At the binary-encounter-Bethe (BEB) theory on G0W0 levels//ωB97X-D3(BJ) level, gaseous IrCl(NH2) (name: amidochloroiridium) (remark: not checked against measurements; a ground state's spin is unsure) shows a Maxwellian EII rate coefficient at kT_e = 2 eV of 6e-16 m³/s, a Maxwellian EII rate coefficient at kT_e = 3 eV of 4.2e-15 m³/s, a Maxwellian EII rate coefficient at kT_e = 5 eV of 2.4e-14 m³/s and a Maxwellian EII rate coefficient at kT_e = 10 eV of 1.1e-13 m³/s.

According to binary-encounter-Bethe (BEB) theory on G0W0 levels//ωB97X-D3(BJ), gaseous HCOCl (name: formyl chloride) (remark: not checked against measurements) has a Maxwellian EII rate coefficient at kT_e = 2 eV of 7.7e-17 m³/s, a Maxwellian EII rate coefficient at kT_e = 3 eV of 8.4e-16 m³/s, a Maxwellian EII rate coefficient at kT_e = 5 eV of 6.7e-15 m³/s and a Maxwellian EII rate coefficient at kT_e = 10 eV of 4e-14 m³/s.

At the binary-encounter-Bethe (BEB) theory on G0W0 levels//ωB97X-D3(BJ) level, gaseous Ir(PF3)4 (name: tetrakis(trifluorophosphine)iridium) (remark: not checked against measurements) shows a Maxwellian EII rate coefficient at kT_e = 2 eV of 5.5e-16 m³/s, a Maxwellian EII rate coefficient at kT_e = 3 eV of 4e-15 m³/s, a Maxwellian EII rate coefficient at kT_e = 5 eV of 2.6e-14 m³/s and a Maxwellian EII rate coefficient at kT_e = 10 eV of 1.5e-13 m³/s.

According to binary-encounter-Bethe (BEB) theory on G0W0 levels//ωB97X-D3(BJ), gaseous MgCp(OSiMe3) (name: (cyclopentadienyl)(trimethylsiloxo)magnesium) (remark: not checked against measurements) has a Maxwellian EII rate coefficient at kT_e = 2 eV of 8.8e-16 m³/s, a Maxwellian EII rate coefficient at kT_e = 3 eV of 6.7e-15 m³/s, a Maxwellian EII rate coefficient at kT_e = 5 eV of 4.2e-14 m³/s and a Maxwellian EII rate coefficient at kT_e = 10 eV of 2.1e-13 m³/s.

At the binary-encounter-Bethe (BEB) theory on G0W0 levels//ωB97X-D3(BJ) level, gaseous SnCl3(OCH2CF3) (name: trichloro(2,2,2-trifluoroethoxo)tin) (remark: not checked against measurements) shows a Maxwellian EII rate coefficient at kT_e = 2 eV of 2.2e-16 m³/s, a Maxwellian EII rate coefficient at kT_e = 3 eV of 2.5e-15 m³/s, a Maxwellian EII rate coefficient at kT_e = 5 eV of 2e-14 m³/s and a Maxwellian EII rate coefficient at kT_e = 10 eV of 1.3e-13 m³/s.

According to binary-encounter-Bethe (BEB) theory on G0W0 levels//ωB97X-D3(BJ), gaseous RhI3 (name: rhodium triiodide) (remark: not checked against measurements; a ground state's spin is unsure) has a Maxwellian EII rate coefficient at kT_e = 2 eV of 1.4e-15 m³/s, a Maxwellian EII rate coefficient at kT_e = 3 eV of 9.5e-15 m³/s, a Maxwellian EII rate coefficient at kT_e = 5 eV of 4.9e-14 m³/s and a Maxwellian EII rate coefficient at kT_e = 10 eV of 2.1e-13 m³/s.

According to binary-encounter-Bethe (BEB) theory on G0W0 levels//ωB97X-D3(BJ), gaseous Cu(dmap) (name: (1-dimethylamino-2-propoxo)copper) (remark: not checked against measurements) has a Maxwellian EII rate coefficient at kT_e = 2 eV of 8.4e-16 m³/s, a Maxwellian EII rate coefficient at kT_e = 3 eV of 5.4e-15 m³/s, a Maxwellian EII rate coefficient at kT_e = 5 eV of 3.1e-14 m³/s and a Maxwellian EII rate coefficient at kT_e = 10 eV of 1.5e-13 m³/s.

According to binary-encounter-Bethe (BEB) theory on G0W0 levels//ωB97X-D3(BJ), gaseous IrO2Br2 (name: dibromodioxoiridium) (remark: not checked against measurements) has a Maxwellian EII rate coefficient at kT_e = 2 eV of 3.6e-16 m³/s, a Maxwellian EII rate coefficient at kT_e = 3 eV of 3.1e-15 m³/s, a Maxwellian EII rate coefficient at kT_e = 5 eV of 2.1e-14 m³/s and a Maxwellian EII rate coefficient at kT_e = 10 eV of 1.1e-13 m³/s.

According to binary-encounter-Bethe (BEB) theory on G0W0 levels//ωB97X-D3(BJ), gaseous MoO2ClBr (name: bromochlorodioxomolybdenum) (remark: not checked against measurements) has a Maxwellian EII rate coefficient at kT_e = 2 eV of 2e-16 m³/s, a Maxwellian EII rate coefficient at kT_e = 3 eV of 2.1e-15 m³/s, a Maxwellian EII rate coefficient at kT_e = 5 eV of 1.6e-14 m³/s and a Maxwellian EII rate coefficient at kT_e = 10 eV of 9.1e-14 m³/s.

According to binary-encounter-Bethe (BEB) theory on G0W0 levels//ωB97X-D3(BJ), gaseous Rh(NH2) (name: amidorhodium) (remark: not checked against measurements) has a Maxwellian EII rate coefficient at kT_e = 2 eV of 1.2e-15 m³/s, a Maxwellian EII rate coefficient at kT_e = 3 eV of 6.3e-15 m³/s, a Maxwellian EII rate coefficient at kT_e = 5 eV of 2.8e-14 m³/s and a Maxwellian EII rate coefficient at kT_e = 10 eV of 1.1e-13 m³/s.

According to binary-encounter-Bethe (BEB) theory on G0W0 levels//ωB97X-D3(BJ), gaseous BiS (name: bismuth monosulfide) (remark: not checked against measurements) has a Maxwellian EII rate coefficient at kT_e = 2 eV of 1e-15 m³/s, a Maxwellian EII rate coefficient at kT_e = 3 eV of 5.7e-15 m³/s, a Maxwellian EII rate coefficient at kT_e = 5 eV of 2.6e-14 m³/s and a Maxwellian EII rate coefficient at kT_e = 10 eV of 1e-13 m³/s.

According to binary-encounter-Bethe (BEB) theory on G0W0 levels//ωB97X-D3(BJ), gaseous nPrCHO (name: butanal) (remark: not checked against measurements) has a Maxwellian EII rate coefficient at kT_e = 2 eV of 1.6e-16 m³/s, a Maxwellian EII rate coefficient at kT_e = 3 eV of 1.6e-15 m³/s, a Maxwellian EII rate coefficient at kT_e = 5 eV of 1.3e-14 m³/s and a Maxwellian EII rate coefficient at kT_e = 10 eV of 7.5e-14 m³/s.

At the binary-encounter-Bethe (BEB) theory on G0W0 levels//ωB97X-D3(BJ) level, gaseous SnH2(CO) (name: carbonyldihydridotin) (remark: not checked against measurements) shows a Maxwellian EII rate coefficient at kT_e = 2 eV of 6.2e-16 m³/s, a Maxwellian EII rate coefficient at kT_e = 3 eV of 3.7e-15 m³/s, a Maxwellian EII rate coefficient at kT_e = 5 eV of 1.8e-14 m³/s and a Maxwellian EII rate coefficient at kT_e = 10 eV of 7.6e-14 m³/s.

According to binary-encounter-Bethe (BEB) theory on G0W0 levels//ωB97X-D3(BJ), gaseous SbCl2(NHtBu) (name: (tert-butylamido)dichloroantimony) (remark: not checked against measurements) has a Maxwellian EII rate coefficient at kT_e = 2 eV of 5.9e-16 m³/s, a Maxwellian EII rate coefficient at kT_e = 3 eV of 5.1e-15 m³/s, a Maxwellian EII rate coefficient at kT_e = 5 eV of 3.4e-14 m³/s and a Maxwellian EII rate coefficient at kT_e = 10 eV of 1.8e-13 m³/s.

According to binary-encounter-Bethe (BEB) theory on G0W0 levels//ωB97X-D3(BJ), gaseous InOF (name: fluorooxoindium) (remark: not checked against measurements) has a Maxwellian EII rate coefficient at kT_e = 2 eV of 1.7e-16 m³/s, a Maxwellian EII rate coefficient at kT_e = 3 eV of 1.3e-15 m³/s, a Maxwellian EII rate coefficient at kT_e = 5 eV of 8.5e-15 m³/s and a Maxwellian EII rate coefficient at kT_e = 10 eV of 4.4e-14 m³/s.

According to binary-encounter-Bethe (BEB) theory on G0W0 levels//ωB97X-D3(BJ), gaseous LaCl3(CO) (name: carbonyltrichlorolanthanum) (remark: not checked against measurements) has a Maxwellian EII rate coefficient at kT_e = 2 eV of 4.5e-16 m³/s, a Maxwellian EII rate coefficient at kT_e = 3 eV of 4e-15 m³/s, a Maxwellian EII rate coefficient at kT_e = 5 eV of 2.7e-14 m³/s and a Maxwellian EII rate coefficient at kT_e = 10 eV of 1.4e-13 m³/s.